LiNbRhTl [F-43m, no. 216] was studied in PET-MAD-S 1.6+D3(BJ) (machine-learned potential), where its E_form equals -0.17 eV/atom.
Within RPA@r²SCAN, anti-CdCl2-type Y2C is found to have an E_form of -0.45 eV/atom.
ordered Mg0.5Zn0.5S0.25Te0.5Se0.25 [Pm, no. 6] was studied in PBEsol+D3(BJ), where its E_form equals -0.68 eV/atom.
Within r²SCAN-L, MgTi2C [R3m] (remark: doubtful: it includes the strain energy of another functional's geometry) is found to have an E_form of -0.54 eV/atom.
Within LDA, ilmenite-type MgSnO3 [R-3] is found to have an E_form of -2.45 eV/atom.
TaMoRh6 [P-6m2, no. 187] was studied in PBEsol, where its E_form equals -0.44 eV/atom.
Within PET-OMat-S (machine-learned potential), B5PAs2Sb2 [Imm2, no. 44] is found to have an E_form of 0.16 eV/atom.
Within PET-MAD-S 1.6 (machine-learned potential), In7PAs4Sb2 [R3m, no. 160] is found to have an E_form of -0.31 eV/atom.
Within MACE-MPA-0 (machine-learned potential), Ag2PbO2 [C2/c] is found to have an E_form of -0.65 eV/atom.
Within r2SCAN, ordered Rb0.5K0.5BrF [Cmcm, no. 63] is found to have an E_form of -2.02 eV/atom.
Within LDA, MgNiO2 [I4_1/amd, no. 141] (remark: not the ground state; doubtful: it includes the strain energy of another functional's geometry) is found to have an E_form of -1.93 eV/atom.
Within HSE06, In2GaBSb4 [Pmm2] (remark: doubtful: it includes the strain energy of another functional's geometry) is found to have an E_form of 0.06 eV/atom.
NiPdGaAl [F-43m] was studied in HSE06 (remark: doubtful: it includes the strain energy of another functional's geometry), where its E_form equals -0.70 eV/atom.
Ti4Cu [I4/m] was studied in r²SCAN+rVV10, where its E_form equals 0.01 eV/atom.
Zr2N2Te [P6_3/mmc, no. 194] was studied in PBEsol, where its E_form equals -1.54 eV/atom.
Within PET-OMAD-S (machine-learned potential), ordered La2GaSn1.5Ge1.5 [C2, no. 5] is found to have an E_form of -0.62 eV/atom.